Ge3 Ni2 Sc1 (Fmmm, orthorhombic); r2SCAN; density of states within about 0.4 eV of the Fermi level 0.480 states/eV per atom